Calculated properties

We ran DFT (PBEsol) on a single ruthenium adatom at the Co-substituted A step (square microfacet) of Ru(0001), Co in every third edge site (remark: functionals disagree on its spin; the added element's arrangement is assumed) and found that its distance to the nearest Ru atom at the step's foot is 2.45 Å, its Bader charge at the foot of the step is -0.04 e and its absolute value of the Hirshfeld magnetic moment at the step's foot is 0.00 μ_B.